First-principles data

GeSc2Se2Te2 (space group I-4m2, #119); PET-OMat-S (machine-learned potential); lowest optical-branch frequency at the BZ center (negative for an imaginary mode): -88.23 cm^-1